Computed values

Y4CS3 in I4/mmm, Cl substituting for S (site 1 of 2), 1 in 12 by r2SCAN+rVV10 → ΔE_sub 1.3 eV
Sc6PtSn2 in P31m, Sb substituting for Sn, 1 in 12 by SCAN+rVV10 (remark: doubtful: it includes the strain energy of another functional's geometry) → ΔE_sub -0.4 eV